| compound | symmetry | theory | DOS near EF (about ±0.2 eV) [states/eV per atom] |
|---|---|---|---|
| AgAuCuSbSe4 | P222 | PBEsol+D3(BJ) | 0.611 |